- amorphous InGaZnO4 cooled from the melt at 270 K/ps, H atom (of a hydroxyl; nearest O at 0.982 and 1.71 Å; its O has Ga at 1.85 Å (which has 4 O), Ga at 1.99 Å (5 O)) at interstitial H (charge +1; as a hydroxyl; nearest metals Ga at 2.3 Å, Zn at 2.5 Å, Zn at 2.6 Å, Ga at 2.6 Å and Zn at 2.8 Å): LAK on r2SCAN geometries (remark: such values missed their lab check, which had only other elements; a learned potential made the glass; includes a lasting rearrangement of the glass) ²H quadrupolar coupling constant (C_Q) 0.231 MHz, EFG tensor asymmetry 0.13